Calculated properties

Compound; Space group; Case; Method; Remark; Surface energy γ [J/m²]
BiIO2Ra; Cmcm, #63; (010) surface plane; r2SCAN+rVV10; -; 0.4
Ag3PS4 (silver thiophosphate); I-42m, #121; (001) surface plane; r2SCAN; -; 0.3
Pb2ScSbO6; Imm2; (211) surface; r2SCAN; -; 1.1
CuLaPdSi2; I-4m2, #119; (102) surface plane; r2SCAN; -; 1.4
C11H15BF2; P-1, #2; (021) surface plane; r2SCAN+rVV10; -; 0.1
chalcopyrite zinc tin phosphide; I-42d, #122; (102) surface plane; r2SCAN; -; 0.9
Ir2LaTi2; I4/mmm, #139; (105) surface plane; r2SCAN; -; 1.7
stannite silver zinc tin sulfide; -; (110) surface plane; r2SCAN+rVV10; -; 0.6
C13H7NF4; P-1, #2; (-112) surface plane; r2SCAN+rVV10; -; 0.1
Mn4OsV5; P4/mmm, #123; (111) surface plane; r2SCAN; -; 2.6
CaCu3Pt4O12; Im-3; (100) surface; r2SCAN; may be polar; 1.4
NbRhSn half-Heusler; -; (111) surface plane; r2SCAN; may be polar; 2.0
Fe8Co; I4/mmm; (332) surface; r2SCAN; -; 2.7
GeNi5; Cmme, #67; (021) surface plane; r2SCAN; -; 2.2
Ag2Ga2Se3S; C2; (11-1) surface; r2SCAN; -; 0.4
KClO2 (potassium chlorite); Cmcm, #63; (113) surface plane; r2SCAN; may be polar; 0.3
ReO3-type scandium fluoride; -; (100) surface plane; r2SCAN+rVV10; may be polar; 2.1
Si2Th2Y; P4/mbm, #127; (211) surface plane; r2SCAN; -; 1.4
Ni2Si2Zn; P-3m1, #164; (11-20) surface plane, no spin; r2SCAN; -; 1.3
Ga2O4Pb; Ama2, #40; (011) surface plane; r2SCAN; may be polar; 1.1
PbTe; P63/mmc; (20-23) surface; r2SCAN+rVV10; -; 0.4
FePd12Sn3; P4/mmm, #123; (001) surface plane; r2SCAN; -; 1.5
MgNi4As2; P42/mnm; (221) surface, no spin; r2SCAN; -; 1.2
Ba2O5S; C2/m, #12; (20-1) surface plane; r2SCAN; -; 0.3
GeSi7; P1; (12-2) surface; r2SCAN; may be polar; 1.6
Ca2Pt12Si7; P-3, #147; (21-31) surface plane; r2SCAN; -; 1.2
Au2Bi; Fd-3m, #227; (110) surface plane; r2SCAN+D4; -; 0.9
POBr3; Pnma; (101) surface; r2SCAN+rVV10; -; 0.1
Mg4TeSe2S; I-42m; (101) surface; r2SCAN; -; 0.6
Al3FeSc4; P4/mmm, #123; (103) surface plane; r2SCAN; -; 1.6
TlFeO3; Pnma; (120) surface; r2SCAN+U; -; 1.1
Sr2Mg3H10; C2/m; (11-1) surface; r2SCAN; -; 0.6